Calculated properties

When a surface Zn atom (bonded to 3 F and O, and to Cl of the adsorbate; 1.3 Å below the adsorbate-free surface's top heavy atom) beside reacted TaCl5 (split into Cl4Ta (on F, O and Zn) and Cl (on Zn)) on fluorinated wurtzite ZnO(10-10), with 11.9 F per nm² (coverage 0.75 per nm²) is calculated with PBEsol ΔSCF on r²SCAN+rVV10 geometries (remark: its lab check passed, but had no case like this; the surface is metastable, as it has a lower form; its calibration, in a metal, may not carry over; other products may be lower), the Zn 2p3/2 binding energy (referenced to the vacuum level of the adsorbate-free surface, calibrated to one measured line) is 1028.23 eV.